Simulation summary

When monoclinic C₁₅H₂₀N₂O₃ (Cc) is calculated with r2SCAN+rVV10, the calculated VBM–CBM gap is 3.71 eV. We ran r²SCAN on tetragonal MnNbTaW (P4mm) and found that its imaginary part of the interband dielectric function at 3 eV is 23 and its imaginary part of the interband dielectric function at 5 eV is 16. When V-phase Nb₄Ni₄Si₇ is calculated with r²SCAN, the ρλ along the worst axis is 28.1 ×10⁻¹⁶ Ω m². When orthorhombic yttrium monosilicide (YSi) (Cmcm) is calculated with r²SCAN, the C44 is 76.5 GPa, the C55 is 85.6 GPa and the C66 is 68.6 GPa.